{"compound": "Au4Ag4Sn", "space_group": "I4/mmm", "system": "(110) surface, 6.3 Å film", "method": "PET-OMat-S (machine-learned potential)", "surface energy [J/m2]": 0.91}
{"compound": "BaO6Cl2 (010) surface", "space_group": "Fdd2", "system": "10.0 Å thick", "method": "HSE06 hybrid DFT", "surface energy [J/m2]": 0.17}
{"compound": "CuAl5 (101) surface", "space_group": "P4/mmm", "system": "13.6 Å thick", "method": "PBEsol+D3", "remark": "doubtful: it includes the strain energy of another functional's geometry", "surface energy [J/m2]": 1.44}
{"compound": "NiAu4Cu5 (110) surface", "space_group": "P4/mmm", "system": "7.9 Å thick", "method": "r2SCAN meta-GGA", "surface energy [J/m2]": 1.42}
{"compound": "CoPdSb2 (10-10) surface", "space_group": "P-3m1", "system": "17.1 Å thick", "method": "HSE06 hybrid DFT", "remark": "doubtful: it includes the strain energy of another functional's geometry", "surface energy [J/m2]": 0.94}
{"compound": "NaCd4P3", "space_group": "R-3m", "system": "(11-20) surface, 10.8 Å film", "method": "r2SCAN meta-GGA", "surface energy [J/m2]": 0.63}
{"compound": "WPd4 (10-11) surface", "space_group": "R-3m", "system": "4.8 Å thick", "method": "PET-MAD-S 1.6 (machine-learned potential)", "surface energy [J/m2]": 1.92}
{"compound": "NbRu3 (100) surface", "space_group": "I4/mmm", "system": "7.7 Å thick", "method": "SOGGA", "remark": "doubtful: it includes the strain energy of another functional's geometry", "surface energy [J/m2]": 3.21}
{"compound": "SrPdTe", "space_group": "I41md", "system": "(110) surface, 4.7 Å film", "method": "SCAN+rVV10", "remark": "doubtful: it includes the strain energy of another functional's geometry", "surface energy [J/m2]": 0.69}
{"compound": "heterogenite-3R (HCoO2)", "system": "(10-10) face, 4.9 Å thick", "method": "r²SCAN+rVV10", "surface energy [J/m2]": 2.97}
{"compound": "MnFe3Co2", "space_group": "Cmmm", "system": "(010) surface, 17.9 Å film", "method": "vdW-DF-cx", "remark": "doubtful: it includes the strain energy of another functional's geometry", "surface energy [J/m2]": 2.91}
{"compound": "NiCu5 (11-20) surface", "space_group": "P-3m1", "system": "5.0 Å thick", "method": "MEAM (force field)", "surface energy [J/m2]": 1.47}